Calculated properties

CrRh7 (Fm-3m), V_Cr^{0} center, periodic cell with 32 atoms | r2SCAN meta-GGA (remark: doubtful) | net spin moment of the cell: 5.285 μB
InNiGe (F-43m) | DFT (PBEsol) | energy of formation: -0.16 eV per atom
Ag2In2GeO6 (C2/m) | MACE-MPA-0 (machine-learned potential) | shear modulus (Hill average): 28.83 GPa | Young's modulus (Hill average): 77.41 GPa | Poisson's ratio (Hill average): 0.342 | longitudinal speed of sound in a polycrystal: 4.496 km/s | transverse speed of sound in a polycrystal: 2.201 km/s | elastic Debye temperature: 294.7 K
KRbCd2F6 (Fm-3m) | PET-MAD-S 1.6 (machine-learned potential) | shear modulus (Hill average): 25.98 GPa | Young's modulus (Hill average): 68.78 GPa | highest zone-centre vibration of the computed cell: 519.0 cm⁻¹ | Poisson's ratio (Hill average): 0.324 | longitudinal speed of sound in a polycrystal: 4.688 km/s | transverse speed of sound in a polycrystal: 2.392 km/s
ZrAg2In (P4mm), In_Zr^{0} center, periodic cell with 32 atoms | r2SCAN meta-GGA | mean outward shift of the defect site's first shell of neighbours: 0.003 Å | largest shift of a host atom: 0.154 Å
Mg13Ag2 (P-1), Cd_Ag center, 1 in every 6 substituted | r2SCAN meta-GGA (remark: doubtful: the k-mesh, or the interpolation on it, may be too coarse) | lattice constant a: 5.704 Å | lattice constant b: 7.604 Å | lattice constant c: 8.394 Å
Hf8C4N3 (C2/m), Nb_Hf center (next to 4 C and 1 N), 1 in every 16 substituted | DFT (PBEsol) | substitution energy: 0.60 eV
Bi3Te2Se2 (C2/m) | r2SCAN+D4 | density of states within about 0.2 eV of the Fermi level: 0.359 states/eV per atom
Y4ScAs5 (I4/m) | DFT-LDA | density of states within about 0.2 eV of the Fermi level: 0.123 states/eV per atom
Sr2NiCuSb2 (P-6m2) | PBEsol+DMFT | largest lasting moment of a d shell in the paramagnet: 0.198 μB | largest instantaneous moment of a d shell: 0.917 μB
BiSb2GaTe6 (Cm), freestanding sheet, 3L | rVV10 (remark: doubtful) | electron affinity: 4.68 eV
BaSr3Ta4Ir4 (I4mm) | r2SCAN-L (remark: doubtful: it includes the strain energy of another functional's geometry) | energy of mixing from SrTaIr and BaTaIr in the P4/nmm structure: 2.878 meV/atom